DFT results

Formula; Space group; Method; Volume [Å³/atom]
NiCo; Pmmn; DFT-PBEsol; 10.4
InGa3Al4O12; R3; DFT-PBEsol; 9.4
NbTa2N3; R32; DFT-PBE; 10.9
Ga2Al2SbP3; P3m1; DFT-PBEsol; 22.3